interstitial C at the asymmetric 53° grain boundary (12 -10 -2 3)/(-4 -6 10 13) in hcp Ru, site ranked 24 of 123 from the most stable by a learned potential, 0.77 solute atoms per nm²; r2SCAN meta-GGA (remark: not checked against measurements); ΔE$_{seg}$ (reference: solute at its most stable site in bulk Ru, negative = favourable) -0.81 eV